First-principles data

amorphous In₂O₃ (a-In₂O₃), In atom (with a share of the trapped electrons; neighbours O at 2.16, 2.18, 2.19, 2.25 and 2.53 Å; nearest metal In at 2.85 Å; 3.92 Å from the defect) at interstitial H (charge -1; as a hydroxyl; nearest metals In at 2.6 Å, In at 2.7 Å, In at 2.8 Å, In at 3.5 Å and In at 3.6 Å); DFT (r2SCAN) (remark: such values missed their lab check, which had only other elements; a learned potential made the glass; the structure isn't a minimum in HSE06; it may ionize in a larger cell; metals trap two of the electrons, and in HSE06 such forms are almost never as stable as charge +1; includes a lasting rearrangement of the glass); ¹¹⁵In quadrupole coupling C_Q (eQV_zz/h): -151 MHz; η (EFG): 0.82
indium zinc oxide (amorphous, 5 In per 1 Zn), In atom (bonded to 5 O; to 6 O without the defect; 2.54 Å from the defect) at an O vacancy (charge +2; the missing O was bonded to 2 In and 1 Zn; nearest metals Zn at 2.3 Å, In at 2.5 Å, In at 2.9 Å, Zn at 3.2 Å and In at 3.2 Å); LAK on r2SCAN geometries (remark: such values missed their lab check, which had only other elements; a learned potential made the glass; the sign means little, as η is near 1); ¹¹⁵In quadrupole coupling C_Q (eQV_zz/h): -229 MHz
indium gallium oxide (amorphous, 1 In per 1 Ga), In atom (bonded to 5 O; to 4 O without the defect; 2.72 Å from the defect) at interstitial H (charge -1; as a hydroxyl; nearest metals Ga at 2.6 Å, In at 2.7 Å, In at 2.9 Å, In at 2.9 Å and Ga at 2.9 Å); DFT (r2SCAN) (remark: such values missed their lab check, which had only other elements; a learned potential made the glass; metals trap two of the electrons, and in HSE06 such forms are almost never as stable as charge +1); ¹¹⁵In quadrupole coupling C_Q (eQV_zz/h): 315 MHz; η (EFG): 0.79
amorphous oxide with a metal composition of In:Ga:Zn = 10:1:1, In atom (bonded to 5 O at 2.06 to 2.26 Å), melt-quench model no. 7, without defects; DFT (r2SCAN) (remark: such values missed their lab check, which had only other elements; a learned potential made the glass; the sign means little, as η is near 1); ¹¹⁵In quadrupole coupling C_Q (eQV_zz/h): 206 MHz; η (EFG): 0.98
a-InGaZnO₄ (cooling rate 3 K/ps), In atom (bonded to 6 O; 3.91 Å from the defect) at an O vacancy holding one H (charge +1; as H on metal; the missing O was bonded to 1 In, 1 Ga and 1 Zn; nearest metals Zn at 1.8 Å, In at 2.0 Å, Ga at 2.5 Å, Ga at 3.3 Å and In at 3.7 Å); LAK on r2SCAN geometries (remark: such values missed their lab check, which had only other elements; a learned potential made the glass; the sign means little, as η is near 1); ¹¹⁵In quadrupole coupling C_Q (eQV_zz/h): 80 MHz
amorphous oxide with a metal composition of In:Ga:Zn = 3:1:1, In atom (bonded to 6 O; 3.57 Å from the defect) at an O vacancy holding one H (charge +1; as H on metal; the missing O was bonded to 1 In and 2 Ga; nearest metals Ga at 1.9 Å, Ga at 2.2 Å, In at 2.8 Å, In at 3.4 Å and In at 3.5 Å); HSE06 on r2SCAN geometries (remark: such values missed their lab check, which had only other elements; a learned potential made the glass); ¹¹⁵In quadrupole coupling C_Q (eQV_zz/h): 193 MHz
indium gallium oxide (amorphous, 2 In per 1 Ga), In atom (bonded to 6 O; 2.98 Å from the defect) at interstitial H (charge +1; as a hydroxyl; nearest metals In at 2.5 Å, In at 2.6 Å, Ga at 2.6 Å, In at 3.0 Å and In at 3.3 Å); HSE06 on r2SCAN geometries (remark: such values missed their lab check, which had only other elements; a learned potential made the glass); ¹¹⁵In quadrupole coupling C_Q (eQV_zz/h): 281 MHz
indium gallium oxide (amorphous, 3 In per 1 Ga), In atom (bonded to 6 O; 3.60 Å from the defect) at an O vacancy (charge 0; the missing O was bonded to 3 In and 1 Ga; nearest metals In at 1.7 Å, In at 2.0 Å, Ga at 2.4 Å, In at 2.7 Å and In at 3.6 Å); DFT (r2SCAN) (remark: such values missed their lab check, which had only other elements; a learned potential made the glass); ¹¹⁵In quadrupole coupling C_Q (eQV_zz/h): 191 MHz; η (EFG): 0.69
indium zinc oxide (amorphous, 1 In per 1 Zn), In atom (bonded to 5 O; 3.02 Å from the defect) at interstitial H (charge -1; as a hydroxyl; nearest metals Zn at 2.3 Å, In at 2.5 Å, Zn at 2.5 Å, Zn at 2.7 Å and In at 3.0 Å); HSE06 on r2SCAN geometries (remark: such values missed their lab check, which had only other elements; a learned potential made the glass; it may ionize in a larger cell; metals trap two of the electrons, and in HSE06 such forms are almost never as stable as charge +1; includes a lasting rearrangement of the glass; the sign means little, as η is near 1); ¹¹⁵In quadrupole coupling C_Q (eQV_zz/h): -270 MHz
amorphous oxide with a metal composition of In:Ga:Zn = 2:1:1, In atom (bonded to 6 O at 2.10 to 2.36 Å), melt-quench model no. 8, without defects; DFT (r2SCAN) (remark: such values missed their lab check, which had only other elements; a learned potential made the glass); ¹¹⁵In quadrupole coupling C_Q (eQV_zz/h): 133 MHz; η (EFG): 0.76
indium zinc oxide (amorphous, 1 In per 2 Zn), In atom (bonded to 6 O at 2.11 to 2.27 Å) (the lower in coupling of 2 such), melt-quench model no. 3, without defects; DFT (r2SCAN) (remark: such values missed their lab check, which had only other elements; a learned potential made the glass; the sign means little, as η is near 1); ¹¹⁵In quadrupole coupling C_Q (eQV_zz/h): 61 MHz; η (EFG): 0.95
amorphous oxide with a metal composition of In:Ga:Zn = 3:2:1, In atom (bonded to 5 O; 3.73 Å from the defect) at an O vacancy holding one H (charge -1; as H on metal; the missing O was bonded to 2 In, 1 Ga and 1 Zn; nearest metals Zn at 1.8 Å, Ga at 2.0 Å, In at 2.2 Å, In at 2.6 Å and In at 3.3 Å); LAK on r2SCAN geometries (remark: such values missed their lab check, which had only other elements; a learned potential made the glass; it may ionize in a larger cell; metals trap two of the electrons, and in HSE06 such forms are almost never as stable as charge +1; includes a lasting rearrangement of the glass; the sign means little, as η is near 1); ¹¹⁵In quadrupole coupling C_Q (eQV_zz/h): 239 MHz
indium zinc oxide (amorphous, 2 In per 1 Zn), In atom (bonded to 5 O; to 6 O without the defect; 2.20 Å from the defect) at an O vacancy (charge 0; the missing O was bonded to 3 In and 1 Zn; nearest metals In at 1.7 Å, In at 2.2 Å, Zn at 2.3 Å, In at 2.7 Å and Zn at 3.4 Å); HSE06 on r2SCAN geometries (remark: such values missed their lab check, which had only other elements; a learned potential made the glass; it may ionize in a larger cell); ¹¹⁵In quadrupole coupling C_Q (eQV_zz/h): 178 MHz
amorphous In-Ga-Zn oxide (In:Ga:Zn = 1:4:1), In atom (bonded to 6 O at 2.12 to 2.27 Å), defect-free, quenched sample 7; DFT (r2SCAN) (remark: such values missed their lab check, which had only other elements; a learned potential made the glass); ¹¹⁵In quadrupole coupling C_Q (eQV_zz/h): 117 MHz; η (EFG): 0.62
amorphous In-Ga-Zn oxide (In:Ga:Zn = 2:3:1), In atom (bonded to 5 O at 2.08 to 2.18 Å), defect-free, quenched sample 7; DFT (r2SCAN) (remark: such values missed their lab check, which had only other elements; a learned potential made the glass); ¹¹⁵In quadrupole coupling C_Q (eQV_zz/h): 251 MHz; η (EFG): 0.53
amorphous oxide with a metal composition of In:Ga:Zn = 4:1:1, In atom (bonded to 5 O at 2.06 to 2.30 Å), melt-quench model no. 6, without defects; DFT (r2SCAN) (remark: such values missed their lab check, which had only other elements; a learned potential made the glass); ¹¹⁵In quadrupole coupling C_Q (eQV_zz/h): -291 MHz; η (EFG): 0.23